DFT results

crystal & space group & system & method & result \\
\hline
HfZr$_{2}$CN$_{2}$ & C2/m, no. 12 & +1% (001) biaxial strain & DFT-PBEsol & first-shell Hf bond distance (max.) 2.310 angstrom; out-of-plane strain normal to (001) -0.656 % \\
polar orthorhombic HfO$_{2}$ & Pca2$_{1}$, no. 29 & uniaxial strain ε = +1% along [100] & DFT-PBE & first-shell Hf bond distance (max.) 2.296 angstrom; mean lateral strain ε$_{lat}$ -0.205 % \\
Hf$_{2}$Ti$_{3}$VN$_{6}$ & Cm, no. 8 & uniaxial strain ε = +0.5% along [001] & DFT-PBEsol & first-shell Hf bond distance (max.) 2.243 angstrom; mean lateral strain ε$_{lat}$ -0.121 % \\
Hf2TiS6 & C2/m & -2% biaxial strain in the (001) plane & r2SCAN+D3(BJ) & first-shell Hf bond distance (max.) 2.527 angstrom; out-of-plane strain normal to (001) 0.850 % \\
ordered Hf$_{0.75}$Ti$_{0.25}$N & C2/m, no. 12 & -0.75% (010) biaxial strain & DFT-PBE & first-shell Hf bond distance (max.) 2.281 angstrom; out-of-plane strain normal to (010) 0.519 % \\
HfZrTi$_{2}$Si$_{4}$ & Pmmm, no. 47 & at a pressure of 3 GPa & DFT-r2SCAN & first-shell Hf bond distance (max.) 2.900 angstrom; volumetric strain -2.398 % \\
HfSn$_{3}$O$_{8}$ & C222, no. 21 & - & DFT-r2SCAN & first-shell Hf bond distance (max.) 2.110 angstrom \\
NbHf$_{3}$O$_{8}$ & C222, no. 21 & - & DFT-PBEsol & first-shell Hf bond distance (max.) 2.115 angstrom \\
HfTiSiGe & Pmm2, no. 25 & at a pressure of 4 GPa & DFT-PBE & first-shell Hf bond distance (max.) 3.097 angstrom; volumetric strain -3.502 % \\
RbScHf$_{2}$O$_{6}$ & Amm2, no. 38 & at a pressure of 2.5 GPa & DFT-r2SCAN & first-shell Hf bond distance (max.) 2.153 angstrom; volumetric strain -1.619 % \\
Hf$_{2}$ZrS$_{6}$ & C2/m, no. 12 & -0.5% (001) biaxial strain & PBE+D3(BJ) & first-shell Hf bond distance (max.) 2.534 angstrom; out-of-plane strain normal to (001) 0.187 % \\
HfSnS$_{3}$O & Cm, no. 8 & uniaxial strain ε = +3.6% along [010] & DFT-r2SCAN & first-shell Hf bond distance (max.) 2.197 angstrom; mean lateral strain ε$_{lat}$ -0.671 % \\
HfZr$_{2}$Se$_{6}$ & C2/m, no. 12 & uniaxial strain ε = +1.6% along [100] & PBE+D3(BJ) & first-shell Hf bond distance (max.) 2.677 angstrom; mean lateral strain ε$_{lat}$ -0.278 % \\
LiHfZr$_{2}$ & Pmm2, no. 25 & at a pressure of 3 GPa & DFT-PBEsol & first-shell Hf bond distance (max.) 3.163 angstrom; volumetric strain -3.853 % \\
HfZrN & Pm, no. 6 & -1.5% (001) biaxial strain & DFT-r2SCAN & first-shell Hf bond distance (max.) 2.242 angstrom; out-of-plane strain normal to (001) 0.362 % \\
Hf$_{5}$Zr$_{2}$N$_{7}$ & C2/m, no. 12 & at a pressure of 6 GPa & DFT-PBE & first-shell Hf bond distance (max.) 2.269 angstrom; volumetric strain -2.154 % \\
HfPdSi & Pnma & - & DFT-PBE & first-shell Hf bond distance (max.) 3.468 angstrom \\
HfCo$_{5}$NiGe$_{6}$ & Cmm2, no. 35 & at a pressure of 15 GPa & DFT-r2SCAN & first-shell Hf bond distance (max.) 3.108 angstrom \\
ordered Hf$_{0.8}$Ti$_{0.2}$C & Immm, no. 71 & -1.6% (100) biaxial strain & DFT-r2SCAN & first-shell Hf bond distance (max.) 2.308 angstrom; out-of-plane strain normal to (100) 0.757 % \\
Hf$_{2}$ZrTiN$_{4}$ & Cm, no. 8 & +1.5% (001) biaxial strain & DFT (LDA) & first-shell Hf bond distance (max.) 2.255 angstrom; out-of-plane strain normal to (001) -1.006 % \\
Hf5N5O2 & C2/m & -0.5% uniaxial strain along [010] & DFT-r2SCAN & first-shell Hf bond distance (max.) 2.387 angstrom; mean lateral strain ε$_{lat}$ 0.106 % \\
HfZrSi2 & P21/c & +1.5% uniaxial strain along [001] & DFT-PBEsol & first-shell Hf bond distance (max.) 2.887 angstrom; mean lateral strain ε$_{lat}$ -0.393 % \\
ordered Hf$_{0.75}$Zr$_{0.25}$O$_{2}$ & Cmmm, no. 65 & at a pressure of 15 GPa & DFT-r2SCAN & first-shell Hf bond distance (max.) 2.152 angstrom; volumetric strain -4.830 % \\
K2HfF6 & C2/c & +1% biaxial strain in the (001) plane & DFT-PBEsol & first-shell Hf bond distance (max.) 2.191 angstrom; out-of-plane strain normal to (001) -0.682 % \\
HfVNb$_{2}$N$_{4}$ & P2/m, no. 10 & +1.6% (100) biaxial strain & DFT (LDA) & first-shell Hf bond distance (max.) 2.170 angstrom; out-of-plane strain normal to (100) -1.645 % \\
HfNb3N4 & Imm2 & +1% biaxial strain in the (100) plane & DFT-r2SCAN & first-shell Hf bond distance (max.) 2.256 angstrom; out-of-plane strain normal to (100) -0.600 % \\
HfWO$_{5}$ & Pm, no. 6 & uniaxial strain ε = -1.2% along [001] & DFT-r2SCAN & first-shell Hf bond distance (max.) 2.174 angstrom; mean lateral strain ε$_{lat}$ 0.225 % \\
HfSiO$_{4}$ & Cmmm, no. 65 & -1.2% (001) biaxial strain & DFT-PBE & first-shell Hf bond distance (max.) 2.088 angstrom; out-of-plane strain normal to (001) 0.806 % \\
Hf$_{2}$WTiO$_{8}$ & C2/m, no. 12 & -0.8% (010) biaxial strain & DFT-PBE & first-shell Hf bond distance (max.) 2.096 angstrom; out-of-plane strain normal to (010) 0.644 % \\
HfZrO4 & Pmmn & +1.6% biaxial strain in the (001) plane & DFT (LDA) & first-shell Hf bond distance (max.) 2.337 angstrom; out-of-plane strain normal to (001) -0.619 % \\
HfSnO$_{4}$ & P2/c, no. 13 & -1.2% (010) biaxial strain & DFT-PBE & first-shell Hf bond distance (max.) 2.117 angstrom; out-of-plane strain normal to (010) 1.440 % \\
HfZrTi2O8 & C2/m & -1% biaxial strain in the (100) plane & DFT-r2SCAN & first-shell Hf bond distance (max.) 2.090 angstrom; out-of-plane strain normal to (100) 1.233 % \\